First-principles data

Calculations on benzene adsorbed on α-cristobalite SiO2(101) with 2.4 OSiMe3 and 2.4 OH per nm² (coverage 0.61 per nm², intact) with r2SCAN+rVV10 (remark: one of several forms of this termination) yield a deformation energy of the surface of 0.03 eV, a deformation energy of the adsorbate of 0.00 eV, an interaction energy of the deformed adsorbate and surface of -0.52 eV and a nonlocal dispersion term of the adsorption energy of -0.34 eV.